Calculated properties

According to r²SCAN+U, Mo2VO5 (Cc, monoclinic) has a total magnetic moment per atom of 0.25 μB/atom.